- Au4GeP10 in R3m: LAK DOS within ~0.4 eV of EF 0.103 states/eV per atom
- TaNb2WS8 in P-6m2: r2SCAN+rVV10+SOC DOS within ~0.4 eV of EF 0.503 states/eV per atom